Computed values

r²SCAN+rVV10//rev-vdW-DF2 gives CH<sub>3</sub>CH(CH<sub>2</sub>)NC(CH<sub>3</sub>)NCH(CH<sub>3</sub>)CH<sub>3</sub>/Co(0001) (remark: the same calculation in rev-vdW-DF2 missed its lab check) a formation energy (against CH4(g), NH3(g) and H2(g)) of 6.35 eV. RPBE on r²SCAN geometries gives the γ-line for a rigid shift of 1/2[1-10] on the (111) plane of Pt (space group Fm-3m) (remark: not checked against measurements) a unstable stacking fault energy (also relaxed sideways) of 282 mJ/m². r²SCAN ΔSCF on r²SCAN+rVV10 geometries gives a Hf atom (in Cl2Hf; bonded to 2 Cl, and to 2 O of the surface) of the adsorbed product of the step O-H* + O-HfCl3* → (O)2HfCl2* + HCl (earlier: HfCl4 binds at O-H and loses Cl as HCl) on non-crystalline SiO<sub>2</sub> carrying 4.1 OH per nm² of surface (surface concentration Γ = 0.69 nm⁻²) (remark: its lab check passed, but had no case like this; one small patch, and a learned potential made the glass; the surface is metastable, as it has a lower form; its calibration, in a metal, may not carry over; the product may have lower forms; less sure for a transition metal in a compound) a core-level Hf 4f7/2 binding energy (from the vacuum level of the adsorbate-free surface, calibrated to one measured line) of 23.32 eV. LAK ΔSCF on r²SCAN geometries gives a Zn atom (neighbours O at 1.92, 1.99, 2.02 and 2.22 Å; nearest metal In at 2.95 Å) in amorphous InGaZnO4 of low density (5.53 g/cm³) (defect-free, quenched sample 2) (remark: not checked against measurements; a learned potential made the glass) a core-level Zn 2p binding-energy shift (relative to its element's mean in the defect-free film) of 0.01 eV. r²SCAN+rVV10 gives the reaction P-O + NH3 → P-NH2 + H-O of one molecule with one P-O bond in borophosphosilicate glass with three B and two P to 14 Si (modelled as Si28B6P4O75) (at one 1.58 Å bond picked for a low transition state and for a low product, with the attacked P bonded to 4 O, and the leaving O to 1 P and 1 Si at an angle of 122° to the bond, with the molecule beside it, before it reacts) (remark: the glass is a bond-switching model; other bonds change too) a Bader charge of the attacked P of 3.74 e, a Bader charge of the leaving O of -1.59 e, a Bader charge of the molecule's N of -1.34 e and a Bader charge of the transferred H of 0.49 e. HSE06 on r²SCAN geometries predicts that an O atom (bonded to 2 In and 1 Ga at 1.91 to 2.13 Å) in amorphous phase of In-Ga-Zn-O with 4:1:1 cation stoichiometry (defect-free quenched configuration #4) (remark: such values missed their lab check; a learned potential made the glass) has a quadrupole coupling C_Q of ¹⁷O of 4.80 MHz. DFT-r2SCAN gives Pca2₁ ZrO<sub>2</sub> with 6.25% Ti on the cation sites ((111)-oriented film, ε = +2% (biaxial), one Zr<sub>30</sub>Ti<sub>2</sub>O<sub>64</sub> special quasirandom structure, monodomain, x1 along the long cell axis, x3 along P referenced to fluorite) (remark: not checked against measurements) an elastic constant C44 of 74 GPa, an elastic constant C55 of 36 GPa and an elastic constant C66 of 86 GPa. ωB97X-D3(BJ) gives gaseous MoO2FCl⁻ (doublet, anion of: chlorofluorodioxomolybdenum) a Hirshfeld charge on the Mo atom of 0.69 e, a Hirshfeld charge on each O atom of -0.47 e, a Hirshfeld charge on the F atom of -0.36 e, a Hirshfeld charge on the Cl atom of -0.38 e, a Hirshfeld spin population on the Mo atom of 0.81 and a Hirshfeld spin population on each O atom of 0.03. r²SCAN + spin-orbit coupling gives filled Re3B-type V<sub>3</sub>PN (remark: not checked against measurements) a ballistic conductance per area (across the (111) plane) of 0.703 ×10¹⁵ S/m² and a ballistic conductance per area (mean over all planes) of 0.648 ×10¹⁵ S/m². r²SCAN+rVV10 predicts that clean beta-phase Ga<sub>2</sub>O<sub>3</sub>(010) substrate after CF<sub>2</sub> adsorption (coverage 0.73 × 10¹⁴ cm⁻², molecular state) (remark: the surface is metastable, as it has a lower form; at best metastable, as a reacted form is lower in r2SCAN+rVV10; a bond of the surface opens) has a net Bader charge on the adsorbate of 0.14 e and a vacuum level shift on adsorption of 0.40 eV. r²SCAN on HSE06 geometries gives a H–N defect pair (H<sub>i</sub>–N<sub>O</sub>) in zircon-type HfSiO<sub>4</sub> (charge +1, spin 1/2, about C1 symmetry, nucleus: O with 1 Si at 1.64 Å and 2 Hf at 2.12 to 2.31 Å, 2.77 Å from the atom with the most spin) (remark: this charge is never the stable one) a net spin on the atom (in its Voronoi cell) of 0.030 electrons. DFT-r2SCAN gives an O atom (bonded to 4 In at 2.08 to 2.37 Å) in amorphous In-Ga-Zn oxide (In:Ga:Zn = 10:1:1) (defect-free, quenched sample 3) (remark: such values missed their lab check; a learned potential made the glass; the sign means little, as η is near 1) a quadrupole coupling C_Q of ¹⁷O of 2.70 MHz and a field-gradient asymmetry η of 0.90. transition-state theory on ωB97M-V//r²SCAN+rVV10 predicts that the ligand transfer F* + SiCl2(CH3)2 → Cl* + SiFCl(CH3)2, which hands Cl to a top Ga atom (originally bonded to 5 F) on GaF<sub>3</sub>(01-12) (5-fold-coordinated site) (2.01 nm² slab cell) (remark: r2SCAN+rVV10 missed its lab check on barriers) has a log10 of the rate of crossing the barrier in s⁻¹ (from the gas at 1 Torr, per free site, 350 °C) of 4.4, a log10 of the rate constant of crossing the barrier in s⁻¹ (from the adsorbed state, 150 °C) of 7.1, a log10 of the rate constant of crossing the barrier in s⁻¹ (from the adsorbed state, 250 °C) of 8.1 and a log10 of the rate constant of crossing the barrier in s⁻¹ (from the adsorbed state, 350 °C) of 8.8. DLPNO-CCSD(T)/CBS//B3LYP-D4 plus ωB97M-V/SMD solvation predicts that the aqueous cleavage of the Si-N bond of Si(OH)3-NHCH3 (a cluster model of SiCN) by water (3 further explicit waters, in pure water, associative path) (remark: this method missed its lab check; the change with temperature is unreliable; ωB97M-V's Si-N barriers are far below those from measured etch rates) has a log10 of the Eyring rate per bond in s⁻¹ (80 °C, in pure water) of 2.7 and a log10 of the Eyring rate per bond in s⁻¹ (160 °C, in pure water) of 2.7. RPBE ΔSCF on r²SCAN+rVV10 geometries predicts that an O atom (bonded to N, and to Ru of the surface) of intact adsorbed N2O on RuAl(110) (clean surface) (surface concentration Γ = 1.00 nm⁻²) (remark: not checked against measurements; at best metastable, as a reacted form is lower) has a core-level O 1s binding-energy shift (relative to O bonded to N in gaseous N2O, after adding the adsorbate-free surface's work function) of -6.76 eV. PBE0-D3(BJ)//ωB97X-D3(BJ) predicts that the gas-phase dissociative ionization e⁻ + Fe(chd)(CO)2 → Fe(CO)2⁺ + chd + 2 e⁻ (chd: 1,3-cyclohexadiene) (remark: not checked against measurements; a ground state's spin is unsure) has a thermochemical threshold energy at 0 K of 8.20 eV. LAK gives ZrAs<sub>2</sub> (space group Pnma) (r²SCAN geometry, b < a < c setting) a product ρλ of resistivity and mean free path (constant mean free path, along a) of 48.2 ×10⁻¹⁶ Ω m², a product ρλ of resistivity and mean free path (constant mean free path, along b) of 67.4 ×10⁻¹⁶ Ω m², a product ρλ of resistivity and mean free path (constant mean free path, along c) of 149 ×10⁻¹⁶ Ω m² and a product ρλ of resistivity and mean free path (constant mean free path, from the conductivity's mean over directions) of 70.9 ×10⁻¹⁶ Ω m². B2GP-PLYP-D3(BJ)//ωB97X-D3(BJ) predicts that dissociative electron ionisation of an isolated SiF(OSiH<sub>3</sub>) molecule into Si(OSiH<sub>3</sub>)⁺, atomic fluorine and 2 outgoing electrons (remark: not checked against measurements) has a thermochemical threshold energy at 0 K of 12.67 eV. r²SCAN+rVV10 predicts that the reaction BH3(g) + H* → BH2* + H2(g) (exchange with a surface group; the two bonds swap partners) at a surface Si atom on Si(001)-(2×1):H at an in-plane strain of −3.0% (in-plane supercell area 2.22 nm²) (remark: other bonds change too) has a zero-point correction to the reaction energy (from the separated reactants to the separated products) of -0.09 eV. DFT-r2SCAN gives amorphous indium zinc oxide (In:Zn = 5:1 in atomic ratio) with interstitial oxygen (at a site where it rests at charge 0 as a peroxide ion, with O bonded to Zn at 1.98 Å, Zn at 2.05 Å, In at 2.22 Å, and O bonded to Zn at 2.01 Å, In at 2.42 Å, In at 2.44 Å, Fermi level at the conduction band minimum, against ½O2) (remark: a learned potential made the glass; not checked against measurements, and a related check on crystals missed; one site in one model; includes a lasting rearrangement of the glass) a formation energy (charge -2) of -0.25 eV. CCSD(T)//ωB97X-D3(BJ) predicts that the gas-phase dissociative ionization e⁻ + AuMe(CO) → AuMe⁺ + CO + 2 e⁻ (remark: not checked against measurements) has a thermochemical threshold energy at 0 K of 10.84 eV. r²SCAN + Kubo-Greenwood on PBEsol geometries gives randomly located hydrogen interstitial defects (H_i) in Al<sub>3</sub>Sc (space group Pm-3m) (12.0 per 100 host sites, initial site from a DFT search, static lattice, directionally averaged) (remark: not checked against measurements; the interstitials may not be on their most stable site; another site could change it twofold or more) a residual resistivity of 22.2 μΩ cm and a residual resistivity per defect concentration of 1.8 μΩ cm per % of sites. ωB97X-D3(BJ) predicts that the gas-phase oxidative addition Ir(C2H4)Cp + CH3CH2I → Ir(C2H4)(C2H5)CpI has a reaction entropy at 298 K and 1 bar of -193.4 J/(mol K) and a zero-point contribution to the reaction enthalpy of 12.3 kJ/mol. rev-vdW-DF2 gives the reaction CH4* → CH3* + H* on Rh(111) a C-H distance in the transition state (breaking bond) of 1.55 Å, a magnitude of the transition state's imaginary frequency (rigid slab) of 901 cm-1, a net Bader charge on the adsorbate in the transition state of -0.01 e and a zero-point correction to the forward barrier of -0.13 eV.